Calculated properties

Compound, Case, Method, Remark, Core-level O 1s binding-energy shift (relative to its element's mean in the defect-free film) [eV]
amorphous phase of In-Ga-Zn-O with 1:4:1 cation stoichiometry, "O atom (neighbours Ga at 1.88 Å (which has 5 O), Zn at 1.95 Å (4 O), Zn at 2.00 Å (4 O), In at 2.42 Å (6 O)), defect-free, quenched sample 3", LAK ΔSCF on r²SCAN geometries, not checked against measurements; a learned potential made the glass, -0.54
amorphous In-Ga-Zn oxide (In:Ga:Zn = 4:1:1), "O atom (neighbours In at 2.12 Å (which has 6 O), In at 2.14 Å (5 O), In at 2.17 Å (6 O), In at 2.29 Å (6 O)), defect-free, quenched sample 5", HSE06 ΔSCF on r²SCAN geometries, not checked against measurements; a learned potential made the glass, 0.14